First-principles data

Q: What does RPBE ΔSCF on r²SCAN+rVV10 geometries give for a surface Ir atom (bonded to H and 9 Ir, and to C of the adsorbate; 0.2 Å above the adsorbate-free surface's top heavy atom) beside reacted CH2 (split into CH (on Ir) and H (on Ir)) on adsorbate-free Ir(111) (adsorption density 0.98 nm⁻²) (remark: other products may be lower)?
A: The core-level Ir 4f7/2 binding energy (from the Fermi level, calibrated to one measured line) is 60.84 eV and the core-level Ir 4f7/2 binding-energy shift (relative to the substrate's own line) is 0.03 eV.